Q: What does r2SCAN+rVV10 give for Th3RuI3 (#11)?
A: The magnetization M is 0.0 Bohr magnetons per atom.

Task: estimate the r2SCAN+rVV10 result for Ni6Zn3In (P21/m).
Answer: magnetization M 0.0 Bohr magnetons per atom

Task: estimate the r²SCAN result for Sn3Te4 (#12).
Answer: magnetization M 0.0 Bohr magnetons per atom

Q: What does rev-vdW-DF2 give for Y3C2 (#164)?
A: The magnetization M is 0.0 Bohr magnetons per atom.

Task: estimate the r²SCAN result for Pd14AgSb (#123).
Answer: magnetization M 0.0 Bohr magnetons per atom

Task: estimate the r²SCAN result for Sc2Rh5ZnB2 (#127).
Answer: magnetization M 0.0 Bohr magnetons per atom

Q: What does r2SCAN+rVV10 give for ordered AgTe0.5Se0.5 (#8)?
A: The magnetization M is 0.0 Bohr magnetons per atom.

Task: estimate the r2SCAN+rVV10 result for La4As3S (#166).
Answer: magnetization M 0.0 Bohr magnetons per atom

Q: What does r²SCAN give for Cu2ZnSnTe3Se (#1)?
A: The magnetization M is 0.0 Bohr magnetons per atom.

Q: What does r²SCAN give for CoAl31 (#221)?
A: The magnetization M is 0.0 Bohr magnetons per atom.

Task: estimate the r²SCAN result for Bi4Ge5IrO18 (#6).
Answer: magnetization M 0.1 Bohr magnetons per atom

Q: What does r²SCAN give for Ti2MnFe3 (P63/mmc)?
A: The magnetization M is 1.2 Bohr magnetons per atom.

Task: estimate the HSE06 result for Y2Mo4O15 (#14).
Answer: magnetization M 0.0 Bohr magnetons per atom

Task: estimate the r²SCAN result for Y5Ir2In4 (#55).
Answer: magnetization M 0.0 Bohr magnetons per atom

Task: estimate the HSE06+D3 result for GeAs2Te4 (R-3m).
Answer: magnetization M 0.0 Bohr magnetons per atom

Q: What does r2SCAN+D4 give for ordered GeSe0.5S0.5 (#26)?
A: The magnetization M is 0.0 Bohr magnetons per atom.